compound	system	method	remark	result
4-layer stack of BN in Ab Bc Ab Bc stacking	site order: bottom to top, uppercase = anion	r2SCAN+rVV10	not checked against measurements	mean on-site electrostatic potential of layer 2 with respect to that of layer 1 (layers labeled from the bottom) 138.4 mV; interlayer electron transfer from layer 1 up to layer 2 -3.28 ×10¹² cm⁻²; mean on-site electrostatic potential of layer 3 with respect to that of layer 2 (layers labeled from the bottom) -115.7 mV; interlayer electron transfer from layer 2 up to layer 3 3.25 ×10¹² cm⁻²; mean on-site electrostatic potential of layer 4 with respect to that of layer 3 (layers labeled from the bottom) 90.4 mV; interlayer electron transfer from layer 3 up to layer 4 -2.98 ×10¹² cm⁻²
8-layer 3R-WS₂ (AbA BcB CaC AbA BcB CaC AbA BcB)	site order: bottom to top, uppercase = anion	LDA	not checked against measurements	mean on-site electrostatic potential of layer 2 with respect to that of layer 1 (layers labeled from the bottom) -66.6 mV; mean on-site electrostatic potential of layer 3 with respect to that of layer 2 (layers labeled from the bottom) -79.0 mV; mean on-site electrostatic potential of layer 4 with respect to that of layer 3 (layers labeled from the bottom) -79.2 mV; mean on-site electrostatic potential of layer 5 with respect to that of layer 4 (layers labeled from the bottom) -79.5 mV; mean on-site electrostatic potential of layer 6 with respect to that of layer 5 (layers labeled from the bottom) -79.4 mV; mean on-site electrostatic potential of layer 7 with respect to that of layer 6 (layers labeled from the bottom) -79.2 mV